Simulation summary

Calculations on gaseous SnH3(hmds) (name: (bis(trimethylsilyl)amido)trihydridotin) with ωB97M-V without VV10//ωB97X-D3(BJ) (remark: not checked against measurements) yield a rotationally averaged electronic polarisability in the static limit of 24.9 Å3. With HSE, we obtain for the point defect Ni_Ti in anatase titanium(IV) oxide (charge -2, spin 1, about D2d symmetry, nucleus: Ti with 6 O at 1.86 to 2.03 Å, 2.99 Å from the atom with the most spin, mean of 4 alike) (remark: not checked against measurements) an e²qQ/h of ⁴⁷Ti of -8.09 MHz and a quadrupole asymmetry parameter of 0.34. With r²SCAN+rVV10, we obtain for a 6-layer stack of BN in Ab Ca Ab Ca Ab Bc stacking (stacking listed bottom to top, anions in uppercase) (remark: not checked against measurements) a layer 6 contribution to the VBM (layers counted from the bottom) of 0.00 %, a M-valley conduction band edge E_c relative to the vacuum level on the upper side of -1.036 eV, a layer 1 character of the conduction-band minimum (bottom layer = 1) of 0.00 %, a layer 2 character of the conduction-band minimum (bottom layer = 1) of 1 %, a layer 3 character of the conduction-band minimum (bottom layer = 1) of 10 % and a layer 4 character of the conduction-band minimum (bottom layer = 1) of 22 %. Calculations on Zn migration by the vacancy mechanism in PtAl2 [Fm-3m] (on Al's site, paired with a vacancy of Al) with r²SCAN yield a zinc Bader net charge in the minimum-energy state of 0.41 e, a magnetic moment of Zn in the lowest-energy state of 0 Bohr magnetons, a defect-induced volume change upon relaxation, lowest-energy state of -5.4 Å3, a shortest Zn-Pt distance in the lowest-energy state of 2.58 Å and a shortest Zn-Al distance in the lowest-energy state of 2.93 Å.